Computed values

one Cl atom on free-standing monolayer h-BN with a divacancy | r2SCAN+rVV10 (remark: bonds of the sheet break open; only between two bound sites, not for getting free; leaving the opening costs more) | zero-point correction to the barrier to pass through the sheet from where it lands: 0.00 eV
one boron atom on free-standing single-layer hexagonal BN containing a single nitrogen vacancy, the relaxed defect's two sides differ, and one is called the upper | r2SCAN+rVV10 (remark: only between two bound sites, not for getting free; leaving the opening costs more; changing places with one of the sheet's atoms may be far easier) | zero-point correction to the barrier to pass through the sheet from where it lands (from above): -0.02 eV
one Br atom on free-standing monolayer h-BN with a single N vacancy, the relaxed defect's two sides differ, and one is called the upper | r2SCAN+rVV10 (remark: the atom probably desorbs more easily than it passes; assumes that the spin changes freely) | zero-point correction to the barrier to pass through the sheet from where it lands (from above): 0.02 eV